- rhombohedral ordered Sn0.5Ge0.125Si0.375 (R3m, #160), neutral missing silicon atom (next to 3 Ge and 1 Si), 32-site supercell, all Δμ = 0 relative to the elemental phases: r²SCAN energy of formation 1.89 eV
- orthorhombic Sc2CsF7 (Cmmm, #65), neutral fluorine self-interstitial, 30-site supercell, all Δμ = 0 relative to the elemental phases: PBEsol energy of formation 0.51 eV
- triclinic Zr5N2 (P-1, #2), neutral missing nitrogen atom, 28-atom cell, N-rich growth conditions: PBEsol energy of formation 4.23 eV
- monoclinic Mg3S2Se (Cc, #9), neutral missing magnesium atom (site 3 of 3), 48-site supercell, all Δμ = 0 relative to the elemental phases: BEEF-vdW energy of formation 5.45 eV
- tetragonal TaLiNa2S4 (P-42m, #111), neutral tantalum on the lithium site, 32-site supercell, all Δμ = 0 relative to the elemental phases: PBEsol energy of formation 2.38 eV
- RbAuZnS2 (Cmme), neutral Rb vacancy, 30-atom cell, from the pure elements: PET-MAD-S 1.6 (machine-learned potential) energy of formation 2.72 eV
- tetragonal Pt2Mo5Ti (P-4m2, #115), neutral hydrogen interstitial, 32-site supercell, all Δμ = 0 relative to the elemental phases: optB88-vdW (remark: doubtful: it includes the strain energy of another functional's geometry) energy of formation 0.13 eV
- Hf2Mn3Ge (R-3m), neutral Mn vacancy, 24-atom cell, from the pure elements: HSE06 (remark: doubtful: it includes the strain energy of another functional's geometry) energy of formation 0.54 eV
- tetragonal Bi2Mn2Ra (I4/mmm, #139), neutral missing radium atom, 25-site supercell, all Δμ = 0 relative to the elemental phases: LDA (remark: doubtful: it includes the strain energy of another functional's geometry) energy of formation 2.99 eV
- hexagonal close-packed Rh, neutral lattice vacancy, 36-site supercell, all Δμ = 0 relative to the elemental phases: r²SCAN (remark: doubtful: it includes the strain energy of another functional's geometry) energy of formation 1.38 eV [expt.: Rh (Fm-3m): vacancy formation energy 1.71 eV]
- Fr2Se3 (Cc), neutral He interstitial, 30-atom cell, Se-rich: PBEsol energy of formation 0.31 eV
- cubic Pt3Ir (Pm-3m, #221), neutral hydrogen interstitial, 32-atom cell, Ir-rich growth conditions: LDA (remark: doubtful: it includes the strain energy of another functional's geometry) energy of formation 0.23 eV
- cubic ZnNiRhSc (F-43m, #216), neutral rhodium on the scandium site, 32-site supercell, all Δμ = 0 relative to the elemental phases: HSE06 (remark: doubtful: it includes the strain energy of another functional's geometry) energy of formation 2.30 eV
- tetragonal Ga2AuZr (P4/mmm, #123), neutral missing gallium atom, 32-site supercell, all Δμ = 0 relative to the elemental phases: PET-OMat-S (machine-learned potential) energy of formation 1.47 eV
- tetragonal Sn2Cu5Sc (P4/mmm, #123), neutral missing copper atom (13-fold site), 32-site supercell, all Δμ = 0 relative to the elemental phases: r²SCAN energy of formation -0.19 eV
- tetragonal GaZn2AgO4 (I-42m, #121), neutral gallium on the silver site, 32-site supercell, all Δμ = 0 relative to the elemental phases: vdW-DF-C09 (remark: doubtful: it includes the strain energy of another functional's geometry) energy of formation -1.10 eV
- Ba2Au3Sn4Ge (P-4m2), neutral Sn vacancy (site 2 of 3), 30-atom cell, from the pure elements: LDA (remark: doubtful: it includes the strain energy of another functional's geometry) energy of formation 1.50 eV
- Cd4Hg2Se3Te3 (Pm), neutral Hg vacancy (site 2 of 2), 24-atom cell, from the pure elements: optB88-vdW (remark: doubtful: it includes the strain energy of another functional's geometry) energy of formation 1.06 eV
- triclinic Nb4GeSe8 (P-1, #2), neutral germanium on the niobium site (site 1 of 2), 26-site supercell, all Δμ = 0 relative to the elemental phases: r²SCAN+rVV10 energy of formation 3.75 eV
- monoclinic YBa3Sb3 (C2/c, #15), neutral missing yttrium atom, 28-site supercell, all Δμ = 0 relative to the elemental phases: PET-MAD-S 1.6 (machine-learned potential) energy of formation 4.22 eV
- cubic CrV6Ge (Pm-3, #200), neutral hydrogen interstitial, 32-site supercell, all Δμ = 0 relative to the elemental phases: AM05 (remark: doubtful: it includes the strain energy of another functional's geometry) energy of formation -0.28 eV
- rhombohedral ordered Sr0.5Ca0.5S0.5Se0.5 (R3m, #160), neutral missing selenium atom, 28-site supercell, all Δμ = 0 relative to the elemental phases: r²SCAN+D3(BJ)-ATM energy of formation 5.28 eV
- tetragonal ZnCuIr2 (P4mm, #99), neutral zinc on the iridium site (next to 8 Ir and 4 Zn), 32-site supercell, all Δμ = 0 relative to the elemental phases: r²SCAN energy of formation -0.04 eV
- ZrFe4P2 (P42/mnm), neutral P vacancy, 28-atom cell, from the pure elements: PBEsol energy of formation 4.25 eV